Calculated properties

With HSE06 + spin-orbit coupling, we obtain for electrons as charge carriers in BaCaGe (Pnma) a Seebeck coefficient α for a doping density of 1e+18/cm³ at 600 K of -460 μV/K, a Seebeck coefficient α for a doping density of 1e+19/cm³ at 600 K of -272 μV/K, a Seebeck coefficient α for a doping density of 1e+20/cm³ at 600 K of -116 μV/K and a Seebeck coefficient α for a doping density of 1e+21/cm³ at 600 K of -54 μV/K.